DFT results

Task: estimate the DFT (PBEsol) result for diamond cubic Sn (under biaxial strain of +2.4% in the (001) plane).
Answer: density of states N(E) averaged over approximately E_F ± 0.2 eV 0.090 states/eV per atom, strain energy 6.236 meV per atom and average in-plane stress (σ_xx + σ_yy)/2 (tensile > 0) 1.319 GPa

Q: What does hybrid DFT (HSE06) give for CuHfSi₂ in P4/nmm (ε_biax = +2.4% in the (001) plane, all other strains zero)?
A: The density of states N(E) averaged over approximately E_F ± 0.2 eV is 0.332 states/eV per atom, the strain energy is 17.91 meV per atom and the average in-plane stress (σ_xx + σ_yy)/2 (tensile > 0) is 7.437 GPa.

Task: estimate the TM result for Mo₂NbHfC₄ in Cmmm.
Answer: density of states N(E) averaged over approximately E_F ± 0.2 eV 0.401 states/eV per atom

Task: estimate the vdW-DF3-opt1 result for Cu₄Ti₃Ge₂ in P6̄2m.
Answer: density of states N(E) averaged over approximately E_F ± 0.2 eV 0.488 states/eV per atom

Task: estimate the DFT (LDA) result for Sc3PtZn3Si2 in P-62m.
Answer: density of states N(E) averaged over approximately E_F ± 0.2 eV 0.417 states/eV per atom

Q: What does DFT (PBEsol) give for NiCoZrHf in Amm2 (under biaxial strain of +2% in the (001) plane)?
A: The density of states N(E) averaged over approximately E_F ± 0.2 eV is 0.719 states/eV per atom, the ⟨v_F⟩ is 3.317 10⁵ m/s, the strain energy is 3.789 meV per atom and the average in-plane stress (σ_xx + σ_yy)/2 (tensile > 0) is 2.335 GPa.

Q: What does r²SCAN+SOC give for MnP-type PtSi (sheared by +6.75% between the [010] and [100] axes)?
A: The density of states N(E) averaged over approximately E_F ± 0.2 eV is 0.241 states/eV per atom, the strain energy is 10.99 meV per atom and the shear stress is 3.321 GPa.

Task: estimate the hybrid DFT (HSE06) result for MoV in Pm3̄m.
Answer: density of states N(E) averaged over approximately E_F ± 0.2 eV 0.550 states/eV per atom, ⟨v_F⟩ 7.980 10⁵ m/s, polycrystalline shear modulus in the Voigt-Reuss-Hill approximation 44.00 GPa, E_Hill 124.7 GPa, elastic stiffness coefficient c11 415.7 GPa and elastic stiffness coefficient c12 169.2 GPa

Q: What does DFT (PBEsol) give for PdPtBa₄ in C2/m?
A: The density of states N(E) averaged over approximately E_F ± 0.2 eV is 0.458 states/eV per atom.

Task: estimate the r²SCAN+SOC result for YLa₂Ag in I4̄m2 (remark: doubtful: the average over energy may be far from the value at the Fermi level itself, and can even change the other way).
Answer: density of states N(E) averaged over approximately E_F ± 0.2 eV 1.449 states/eV per atom

Task: estimate the mBEEF result for InCuZr in P6₃mc.
Answer: density of states N(E) averaged over approximately E_F ± 0.2 eV 0.275 states/eV per atom

Q: What does r²SCAN+D3(BJ)-ATM+SOC give for HfNb2VC4 in I4/mmm?
A: The density of states N(E) averaged over approximately E_F ± 0.2 eV is 0.377 states/eV per atom.

Q: What does rMS-RPBEl give for Ni₂Co₃Ru in P3m1?
A: The density of states N(E) averaged over approximately E_F ± 0.2 eV is 1.040 states/eV per atom, the spin polarisation near the Fermi level is -40.49 % and the largest on-site spin moment is 1.872 Bohr magnetons.

Task: estimate the HISS result for Ga₂CuIr₂MnTi₂ in P4̄m2.
Answer: density of states N(E) averaged over approximately E_F ± 0.2 eV 0.232 states/eV per atom

Q: What does HISS+SOC give for LaRhGe in P-6m2?
A: The density of states N(E) averaged over approximately E_F ± 0.2 eV is 0.663 states/eV per atom and the ⟨v_F⟩ is 4.852 10⁵ m/s.

Q: What does SCAN give for Ti₃TaC₂N₂ in P6̄m2?
A: The density of states N(E) averaged over approximately E_F ± 0.2 eV is 0.365 states/eV per atom.

Task: estimate the HSEsol result for Pt₃TeSSe₄ in P3m1 (ε_biax = +2% in the (0001) plane, all other strains zero).
Answer: density of states N(E) averaged over approximately E_F ± 0.2 eV 0.136 states/eV per atom

Q: What does DFT (PBEsol) give for HfTi₃C₃N in Amm2 (constrained to the Ti₃NbC₃N lattice)?
A: The density of states N(E) averaged over approximately E_F ± 0.2 eV is 0.226 states/eV per atom.

Task: estimate the PBEsol+D3(BJ) result for Zn₂SrBa in P4/mmm.
Answer: density of states N(E) averaged over approximately E_F ± 0.2 eV 0.653 states/eV per atom and ⟨v_F⟩ 4.911 10⁵ m/s

Task: estimate the DFT (PBEsol) result for RuMnP₄ in P2/m.
Answer: density of states N(E) averaged over approximately E_F ± 0.2 eV 0.426 states/eV per atom, spin polarisation near the Fermi level -64.48 %, polycrystalline shear modulus in the Voigt-Reuss-Hill approximation 129.7 GPa, E_Hill 315.0 GPa, largest on-site spin moment 0.917 Bohr magnetons and Voigt-Reuss-Hill Poisson ratio ν_VRH 0.215

Task: estimate the DFT (r2SCAN) result for Ag₂Cu₂MgSr in P3̄m1 (constrained to the SrMgCu₂Zn₂ lattice).
Answer: density of states N(E) averaged over approximately E_F ± 0.2 eV 0.355 states/eV per atom

Task: estimate the mBEEF result for Cu₂Pt₃ in R3̄m (remark: doubtful: the average over energy may be far from the value at the Fermi level itself, and can even change the other way).
Answer: density of states N(E) averaged over approximately E_F ± 0.2 eV 0.752 states/eV per atom

Q: What does LAK give for VPt3 in Pm-3m?
A: The density of states N(E) averaged over approximately E_F ± 0.2 eV is 0.822 states/eV per atom, the ⟨v_F⟩ is 3.145 10⁵ m/s, the spin polarisation near the Fermi level is 43.37 % and the largest on-site spin moment is 1.736 Bohr magnetons.
Experiment gives VPt3 (phase not stated) an ordered moment of 1 μB (for V, 1.7 K, atomically ordered).

Task: estimate the hybrid DFT (HSE06) result for YMo2Si2C in P4/mmm.
Answer: density of states N(E) averaged over approximately E_F ± 0.2 eV 0.347 states/eV per atom

Task: estimate the DFT (PBEsol) result for AuPt₆As in Fm3̄m.
Answer: density of states N(E) averaged over approximately E_F ± 0.2 eV 0.949 states/eV per atom, polycrystalline shear modulus in the Voigt-Reuss-Hill approximation 42.60 GPa, E_Hill 120.7 GPa, elastic stiffness coefficient c11 282.8 GPa, elastic stiffness coefficient c12 223.7 GPa and elastic stiffness coefficient c44 54.46 GPa

Q: What does DFT (PBEsol) give for AlPtGe in F4̄3m?
A: The density of states N(E) averaged over approximately E_F ± 0.2 eV is 0.339 states/eV per atom, the ⟨v_F⟩ is 8.979 10⁵ m/s, the polycrystalline shear modulus in the Voigt-Reuss-Hill approximation is 32.15 GPa, the E_Hill is 89.43 GPa, the elastic stiffness coefficient c11 is 167.8 GPa and the elastic stiffness coefficient c12 is 120.9 GPa.

Task: estimate the hybrid DFT (HSE06) result for CaLuS2 in P4/mmm (on the lattice of CaLaS2).
Answer: density of states N(E) averaged over approximately E_F ± 0.2 eV 0.264 states/eV per atom and ⟨v_F⟩ 9.232 10⁵ m/s

Q: What does DFT (LDA) give for Ni₅Mn in Cmmm?
A: The density of states N(E) averaged over approximately E_F ± 0.2 eV is 1.132 states/eV per atom, the spin polarisation near the Fermi level is -45.37 % and the largest on-site spin moment is 3.431 Bohr magnetons.

Q: What does WC give for Mg₂Ge in P4/nmm?
A: The density of states N(E) averaged over approximately E_F ± 0.2 eV is 0.281 states/eV per atom.

Task: estimate the r²SCAN+SOC result for Pd5Pt in P4/mmm (on the lattice of Pd5Ni).
Answer: density of states N(E) averaged over approximately E_F ± 0.2 eV 1.792 states/eV per atom

Q: What does rSCAN give for Nb₂C in P3̄m1 (under uniaxial strain of -3.6% in the [0001] direction)?
A: The density of states N(E) averaged over approximately E_F ± 0.2 eV is 0.442 states/eV per atom, the ⟨v_F⟩ is 3.349 10⁵ m/s, the strain energy is 23.85 meV per atom and the stress along the uniaxial loading direction (positive for tension) is -14.84 GPa.

Q: What does N12 give for ZnFe₂MnN in P4/mmm?
A: The density of states N(E) averaged over approximately E_F ± 0.2 eV is 0.818 states/eV per atom, the spin polarisation near the Fermi level is -13.66 % and the largest on-site spin moment is 1.444 Bohr magnetons.